DFT results

formula, space group, theory, remark, surface energy [J/m²]
tetragonal SrTa2O6 (101) surface, #83, DFT-r2SCAN, may be polar, 1.42